Computed values

compound	space group	system	functional	remark	result
cubic SiCl$_4$	I-43m	at 1.5 GPa	PBEsol+D3(BJ)	-	harmonic average of the effective mass of holes over crystal directions 1.424 m_e
orthorhombic Na$_2$MnF$_4$	Fmmm	-	DFT-LDA	doubtful	harmonic average of the effective mass of holes over crystal directions 5.165 m_e
Sn3Br4I2	P-3m1	+1% biaxial strain in the (0001) plane	r2SCAN+rVV10	doubtful	harmonic average of the effective mass of holes over crystal directions 1.076 m_e
α-cristobalite GeO$_2$	-	-	r2SCAN-L	-	harmonic average of the effective mass of holes over crystal directions 2.691 m_e
tetragonal AgCdSbS$_4$	I-4	-	DFT (r2SCAN)	-	harmonic average of the effective mass of holes over crystal directions 1.025 m_e; VRH shear modulus G 9.93 GPa; Young's modulus E in the Hill approximation 26.38 GPa; elastic constant C$_{11}$ 33.77 GPa; elastic constant C$_{12}$ 16.23 GPa
hexagonal SbCl$_5$	P6$_3$/mmc	at 0.5 GPa	HSE06+D3	doubtful	harmonic average of the effective mass of holes over crystal directions 3.952 m_e
NaAcFeH6	P3m1	-	DFT (r2SCAN)	doubtful	harmonic average of the effective mass of holes over crystal directions 8.564 m_e
tetragonal CdBr$_2$	I-42d	-	DFT (PBEsol)	-	harmonic average of the effective mass of holes over crystal directions 0.926 m_e
hexagonal MgSnSeTe	P6$_3$mc	-	HLE17	-	harmonic average of the effective mass of holes over crystal directions 0.599 m_e
monoclinic MnPtO$_4$	C2/m	-	rev-vdW-DF2	-	harmonic average of the effective mass of holes over crystal directions 2.311 m_e; maximum spin magnetic moment on a single atom 2.833 μB
monoclinic ordered Ge$_{0.125}$Si$_{0.875}$	Cm	-	DFT (r2SCAN)	-	harmonic average of the effective mass of holes over crystal directions 0.206 m_e
HfS2O6	P-3m1	-	rev-vdW-DF2	-	harmonic average of the effective mass of holes over crystal directions 1.792 m_e; median photon energy of the optical transitions 8.129 eV
rhombohedral ordered Hf$_{0.75}$Ti$_{0.25}$O$_2$	R-3m	at 4 GPa	DFT (PBEsol)	-	harmonic average of the effective mass of holes over crystal directions 0.730 m_e
tetragonal Rb$_2$SBr$_4$	I4/mmm	+3% shear strain between [100] and [001]	hybrid DFT (HSE06)	doubtful: two programs disagree under PBEsol	harmonic average of the effective mass of holes over crystal directions 6.978 m_e
MgAl2SiO6	R-3	-	DFT (PBEsol)	-	harmonic average of the effective mass of holes over crystal directions 1.927 m_e; VRH shear modulus G 136.3 GPa; Young's modulus E in the Hill approximation 332.8 GPa; elastic constant C$_{11}$ 420.4 GPa; elastic constant C$_{12}$ 115.0 GPa
tetragonal BeMg$_4$Se$_5$	I-4	-	DFT (r2SCAN)	-	harmonic average of the effective mass of holes over crystal directions 0.526 m_e
tetragonal ordered Sr$_{0.5}$Ca$_{0.5}$F$_2$	P4/mmm	-2% biaxial strain in the (001) plane	DFT (PBEsol)	-	harmonic average of the effective mass of holes over crystal directions 2.194 m_e; strain energy 5.902 meV atom⁻¹; mean in-plane stress σ$_∥$ (positive = tensile) -3.314 GPa
monoclinic B$_6$As$_5$Sb	Cm	-1% biaxial strain in the (001) plane	GLLB-SC	-	harmonic average of the effective mass of holes over crystal directions 0.239 m_e
orthorhombic ordered ZnSe$_{0.125}$Te$_{0.875}$	Pmm2	-	vdW-DF	-	harmonic average of the effective mass of holes over crystal directions 0.237 m_e
orthorhombic CTe$_2$	Pbcn	+2.4% biaxial strain in the (001) plane	HSE06+D3	doubtful	harmonic average of the effective mass of holes over crystal directions 0.569 m_e
monoclinic ordered Sc$_{0.5}$Al$_{0.5}$N	Cm	-	DFT (r2SCAN)	-	harmonic average of the effective mass of holes over crystal directions 0.369 m_e
trigonal SrHfTeO$_6$	P312	-	DFT (PBEsol)	doubtful	harmonic average of the effective mass of holes over crystal directions 5.222 m_e
Ge6S3Se2Te	Cm	+2.4% biaxial strain in the (001) plane	DFT (PBEsol)	doubtful: the gap is so narrow that the bands may be inverted	harmonic average of the effective mass of holes over crystal directions 0.188 m_e
tetragonal CClN	I4mm	at 3 GPa	DFT (r2SCAN)	-	harmonic average of the effective mass of holes over crystal directions 1.252 m_e